At the r2SCAN+rVV10 level, BaGeLi2STe3 (Cm, #8) shows an energy spacing of the two uppermost valence bands of 0.65 eV.
At the r2SCAN meta-GGA level, BiF11Y2 (Ibam, #72) shows an energy spacing of the two uppermost valence bands of 0.00 eV.